Computed values

Formula; Symmetry; System; Functional; Remark; Total magnetic moment per atom [μB per atom]; observed
IrCo6Pt5; Cmmm; -; r2SCAN+rVV10; -; 1.27; -
tetragonal Fe2VCSn; No. 123; -; LAK; not the ground state; 0.98; -
Mn2SeTe; P3m1; -; HISS; not the ground state; 2.50; -
MnFe2PdPt2; P4mm; -; PBEsol+SOC; not the ground state; 1.81; -
rhombohedral BiFeO3; No. 161; -; AM05; not the ground state; 0.66; BiFeO3 (perovskite): saturation moment per atom 0.01 μB (in a saturating field, 5 K, weak ferromagnetism of canted antiferromagnet, epitaxial film, SQUID magnetometry)
tetragonal SmSc2O4Cl; No. 123; -; HSE06 hybrid DFT; -; 0.62; -
orthorhombic RuPt4NiAl4; No. 38; -; BEEF-vdW; -; 0.04; -
tetragonal PtCoCu6; No. 123; biaxially strained by +1.6% in the (001) plane; DFT-LDA; -; 0.17; -
Hf3Cr2In3; Immm; spins ferromagnetic; r2SCAN meta-GGA; -; 0.64; -
trigonal PbMoF6; No. 149; -3% axial strain in the [0001] direction; DFT (PBEsol); -; 0.25; -
Y4Rh2Co2BC; I4/mmm; -1% uniaxial strain along [001]; DFT (PBEsol); -; 0.05; -
monoclinic HfMoSe3Te; No. 6; -; HSE03; -; 0.36; -